SOGGA11 run on BaSr2NiO4 (C2/c), at 2.5 GPa finished: magnetization M = 0.2 Bohr magnetons per atom
r2SCAN meta-GGA run on VW2S4 (No. 12) finished: magnetization M = 0.4 Bohr magnetons per atom
MS-B86bl run on Gd2MnCo2 (No. 71) finished: magnetization M = 2.1 Bohr magnetons per atom
HSE06 hybrid DFT run on Ti3WAu2 (P4/mmm) (remark: doubtful) finished: magnetization M = 0.2 Bohr magnetons per atom